Computed values

ωB97M-V//ωB97X-D3(BJ) run on gas-phase dissociation GaMe2(OtBu)⁺ → GaMe2⁺ + OtBu (remark: not checked against measurements) finished: 0 K dissociation energy = 1.50 eV
rev-vdW-DF2 run on gaseous Ti(hmds)2Cl2, from the crystal with space group P212121, 4 formula units per primitive cell finished: dipole moment μ = 2.93 D, ⟨Ti–Cl⟩ = 2.237 Å, ⟨Ti–N⟩ = 1.894 Å
HSE06-D3(BJ)//r2SCAN+rVV10 run on hydrogen-passivated silicon (001) surface with 2×1 periodicity, reaction H* + H* → H2(g) (recombinative desorption) at neighbouring atoms of two dimers in one row (Si-H and C-H), 2.36 nm² surface cell (remark: not checked against measurements) finished: energy of reaction to the separated products = 2.89 eV, ΔE_r to the adsorbed product state, prior to desorption = 2.82 eV, energy required to desorb the gaseous product = 0.08 eV
HSE06 on r2SCAN geometries run on amorphous mixed oxide of indium, gallium and zinc in the atomic proportions 1:4:1, O atom (neighbours Ga at 1.80 Å (which has 4 O), Ga at 1.83 Å (4 O), In at 2.32 Å (4 O); 2.3 Å from the defect) at an O vacancy (charge +1; the missing O was bonded to 1 In and 2 Ga; nearest metals In at 1.2 Å, Ga at 2.6 Å, Ga at 3.1 Å, Ga at 3.3 Å and Zn at 3.4 Å) (remark: not checked against measurements; a learned potential made the glass; this form is never the stable one in HSE06) finished: ¹⁷O isotropic hyperfine coupling constant = -70.1 MHz, ¹⁷O hyperfine tensor eigenvalue closest to zero = -60.1 MHz, intermediate-magnitude principal value of the ¹⁷O hyperfine tensor = -60.3 MHz, principal value of A(¹⁷O) with the largest magnitude = -90.0 MHz
a collision-limit estimate on ωB97M-V//PBE0-D3(BJ) run on gas-phase reaction SnH3(NH2) → SnH2(NH2) + H (remark: not checked against measurements) finished: log10 of an upper bound on the high-pressure rate constant in s⁻¹ at 200 °C = -17.0, log10 of an upper bound on the high-pressure rate constant in s⁻¹ at 300 °C = -11.2, log10 of an upper bound on the high-pressure rate constant in s⁻¹ at 400 °C = -7.0
transition-state theory on optB88-vdW//r2SCAN+rVV10 run on clean molybdenum (110) surface, reaction MoO2Cl2 → MoO2Cl* + Cl* at a full inhibitor layer of benzaldehyde (bound by benzaldehyde → C7H5O* + ½ H2; 2.0 per nm²), 10 Pa gas pressure, 1.54 nm² cell (remark: not checked against measurements; the inhibitors move aside, over an unknown barrier; the product can fall back, so it assumes a further step that takes 1 s; with estimated vibrations) finished: common logarithm of the net per-site reaction rate in s⁻¹ at 250 °C, competition from other reactions ignored = -8.0, common logarithm of the net per-site reaction rate in s⁻¹ at 400 °C, competition from other reactions ignored = -6.3, common logarithm of the net per-site reaction rate in s⁻¹ at 550 °C, competition from other reactions ignored = -6.4
ωB97M-V//ωB97X-D3(BJ) run on gas-phase dissociation SiMe3(O2CH)⁻ → SiMe2(O2CH)⁻ (rearranged) + CH3 (remark: not checked against measurements; the ion is at best metastable) finished: 0 K dissociation energy = 1.59 eV
ωB97M-V/SMD//B3LYP-D4 run on aqueous cleavage of the Si-Si bond of SiH(OSiH3)(SiH3)-SiH3 (a cluster model of silicon's native oxide) by water, associative pathway in pure water, 3 extra explicit H2O (remark: this method missed its lab check; the change with temperature is unreliable) finished: overall free-energy barrier ΔG‡ (80 °C, largest climb from the reactants or any earlier minimum) = 115.3 kJ/mol, log₁₀(k_TST/s⁻¹) per bond (pure H₂O, 80 °C) = -4.2, overall free-energy barrier ΔG‡ (160 °C, largest climb from the reactants or any earlier minimum) = 128.7 kJ/mol, log₁₀(k_TST/s⁻¹) per bond (pure H₂O, 160 °C) = -2.6
r2SCAN + Boltzmann transport with electron-phonon scattering run on AuCu3-type LaPb3 (remark: this method missed its lab check) finished: resistivity due to electron-phonon scattering at 295 K = 23.9 μΩ cm, carrier mean free path of the electrons at 295 K, as the ρλ product over the electron-phonon resistivity = 4.44 nm
LAK on r2SCAN geometries run on amorphous mixed oxide of indium, gallium and zinc in the atomic proportions 3:2:1, O atom (bonded to 2 Ga and 1 Zn; to 1 In, 2 Ga and 1 Zn without the defect; 2.34 Å from the defect) at an O vacancy (charge 0; the missing O was bonded to 2 In and 2 Ga; nearest metals In at 2.1 Å, In at 2.1 Å, Ga at 2.1 Å, Ga at 2.4 Å and In at 3.5 Å) (remark: such values missed their lab check; a learned potential made the glass) finished: ¹⁷O quadrupolar coupling constant C_Q = 3.55 MHz
optB88-vdW//rev-vdW-DF2 run on the reaction CH3CC* → CH2CC* + H* on Ru(10-15) (remark: not checked against measurements) finished: reaction energy at infinite separation of the adsorbed species = -0.18 eV
HSE06 on r2SCAN geometries run on a-InGaO (In:Ga = 1:5), Ga atom (neighbours O at 1.86, 1.89 and 1.89 Å; nearest metal Ga at 2.80 Å; 1.6 Å from the defect) with the most spin in its sphere at an O vacancy (charge +1; the missing O was bonded to 3 Ga; nearest metals Ga at 1.6 Å, Ga at 1.8 Å, Ga at 2.1 Å, Ga at 3.2 Å and Ga at 3.9 Å) (remark: not checked against measurements; a learned potential made the glass; this method's Ga and In couplings were 30 to 70% too small in two measured radicals; the isotropic part lacks core polarization; this form is never the stable one in HSE06) finished: ⁶⁹Ga isotropic hyperfine coupling constant = 1588 MHz, smallest-magnitude principal value of the ⁶⁹Ga hyperfine tensor = 1520 MHz, ⁶⁹Ga hyperfine principal value (intermediate in magnitude) = 1524 MHz, gallium-69 principal hyperfine parameter A of largest magnitude = 1722 MHz
r2SCAN with a full core hole run on amorphous In-Ga-Zn oxide (In:Ga:Zn = 1:1:2), O atom (neighbours Zn at 1.94 Å (which has 4 O), Ga at 1.98 Å (4 O), In at 2.24 Å (5 O), In at 2.32 Å (6 O); 2.32 Å from the defect) at an O vacancy (charge +2; the missing O was bonded to 2 Ga and 1 Zn; nearest metals Ga at 2.1 Å, Zn at 2.4 Å, Zn at 3.1 Å, Ga at 3.2 Å and Zn at 3.5 Å) (remark: such values missed their lab check; a learned potential made the glass) finished: ΔE_onset (O K-edge XAS, relative to the same atom without the defect) = 0.30 eV, change in oxygen K-edge X-ray absorption centroid energy from that of the same atom without the defect = -0.19 eV
ωB97M-V//ωB97X-D3(BJ) run on gaseous TaMe5, name: pentamethyltantalum finished: proportion of C 2p character in the vertically ionised molecular orbital = 68 %, proportion of Ta 5d character in the vertically ionised molecular orbital = 19 %, proportion of H 1s character in the vertically ionised molecular orbital = 6 %, proportion of C 2s character in the vertically ionised molecular orbital = 5 %, RMS radius of the vertically ionized orbital = 2.0 Å
transition-state theory on HSE06-D3(BJ)//r2SCAN+rVV10 run on amorphous SiO2 surface with an OH density of 4.1 nm⁻², reaction O-H* + HfCp2Cl2 → O-Hf(C5H5)2Cl* + HCl (HfCp2Cl2 = dichlorobis(cyclopentadienyl)hafnium), 10 Pa gas pressure, 1.45 nm² cell (remark: r2SCAN+rVV10 missed its lab check on sticking probabilities; a lower path may exist; one patch of a glass that a learned potential made; the slab has a lower form) finished: log10 of the rate constant of the reverse reaction in s⁻¹ at 250 °C = 10.7, log10 of the reaction probability at 250 °C = -2.8
HSE run on polar orthorhombic (Pca21) ZrO2 with Lu on 6.25% of the cation sites and compensating vacancies on 1.56% of the O sites, stress-free, one quasi-random Zr30Lu2O63 cell (remark: not checked against measurements) finished: orientationally averaged ε_∞ = 4.61